Computed values

Calculations on AuNbTi in #129 (at p = 8 GPa) with r2SCAN+SOC yield a density of states N(E) averaged over approximately EF ± 0.2 eV of 0.840 states/eV per atom. With r2SCAN-L, we obtain for CuNi2Ta in #139 a density of states N(E) averaged over approximately EF ± 0.2 eV of 0.856 states/eV per atom and a Fermi velocity averaged over the Fermi surface of 1.671 10⁵ m/s. With hybrid DFT (HSE06), we obtain for BaCo2Si2 in I4/mmm a density of states N(E) averaged over approximately EF ± 0.2 eV of 0.194 states/eV per atom, a Voigt–Reuss–Hill shear modulus of 60.37 GPa, an isotropic Young's modulus in the Voigt–Reuss–Hill (VRH) scheme of 143.8 GPa, a C11 of 203.7 GPa, a C12 of 36.61 GPa and a C13 of 43.65 GPa. With SCAN, we obtain for RuCa2N2 in #139 (remark: doubtful) a density of states N(E) averaged over approximately EF ± 0.2 eV of 0.405 states/eV per atom.